Calculated properties

r2SCAN+U predicts that BaMn(PO₄)₂ (space group C2/m) has a compression modulus of 77 GPa.

r²SCAN gives Sc₂Ni₃Pt₃ (space group Pmmm) a compression modulus of 187 GPa.